Simulation summary

Within a collision-limit estimate on ωB97M(2)//PBE0-D3(BJ), the gas-phase reaction Hf(NMe2)3(StBu) → Hf(NMe2)3 + StBu (remark: not checked against measurements) is found to have a log10 of an upper bound on the high-pressure rate constant in s⁻¹ (200 °C) of -24.9, a log10 of an upper bound on the high-pressure rate constant in s⁻¹ (300 °C) of -17.1 and a log10 of an upper bound on the high-pressure rate constant in s⁻¹ (400 °C) of -11.6. Within a collision-limit estimate on PBE0-D3(BJ), the gas-phase reaction [LuH3]2 → 2 LuH3 (remark: not checked against measurements) is found to have a log10 of an upper bound on the high-pressure rate constant in s⁻¹ (200 °C) of -10.2, a log10 of an upper bound on the high-pressure rate constant in s⁻¹ (300 °C) of -5.1 and a log10 of an upper bound on the high-pressure rate constant in s⁻¹ (400 °C) of -1.5. the gas-phase reaction SiH3(SiMe3) → SiH3 + SiMe3 was studied in a collision-limit estimate on r2SCAN-D4//PBE0-D3(BJ) (remark: not checked against measurements), where its log10 of an upper bound on the high-pressure rate constant in s⁻¹ (200 °C) equals -15.0, its log10 of an upper bound on the high-pressure rate constant in s⁻¹ (300 °C) equals -9.2 and its log10 of an upper bound on the high-pressure rate constant in s⁻¹ (400 °C) equals -5.1. the gas-phase reaction BiMe2(NCO) → BiMe2 + NCO was studied in a collision-limit estimate on CCSD(T)//PBE0-D3(BJ) (remark: not checked against measurements), where its log10 of an upper bound on the high-pressure rate constant in s⁻¹ (200 °C) equals -16.2, its log10 of an upper bound on the high-pressure rate constant in s⁻¹ (300 °C) equals -10.2 and its log10 of an upper bound on the high-pressure rate constant in s⁻¹ (400 °C) equals -6.0.